Simulation summary

GGA-PBEsol gives interstitial H at the coincidence interface of Pnma NiSi(010) with Ta-terminated WC-type TaN(0001) (solute coverage 1 atom per 1.42 nm², 5:19 coincidence cell, 7.4° rotation, TaN strained 3.5% and -3%) (remark: not checked against measurements; an idealized interface, with no sites tried inside the TaN) an E_seg at the most stable site, relative to a bulk NiSi interstitial site (negative = bound) of -1.21 eV.